Crystal  Space group  Functional  Lattice mismatch strain on GaN(0001) (best symmetry-preserving match) [%]  Area of the smallest interface cell matching the GaN(0001) substrate to within 2% [Å²]  Misfit strain for the best simple symmetry-preserving match to GaN(0001) [%]  ε$_{misfit}$ on GaN(0001) (best simple lattice match) [%]
Cd4OS3  P-43m  r2SCAN  20.6  167  20.6  12.3
calcium niobium oxide Ca$_2$Nb$_2$O$_7$  Fd$\bar{3}$m  r2SCAN  13.7  140  13.7  13.7